Calculated properties

Compound & Method & Minimum adsorbate–surface N–Ru distance [angstrom] & Minimum adsorbate–surface O–Ru distance [angstrom] & Longest C-N bond length in the adsorbate [angstrom] & Length of the C–C bond in the adsorbed state [angstrom] & Carbon–oxygen bond length in the adsorbate [angstrom] \\
\hline
CH3NC(CH3)(O)NCH3 adsorbed on the Ru(10-15) surface & rev-vdW-DF2 & 2.08 & 2.04 & 1.52 & 1.54 & 1.38 \\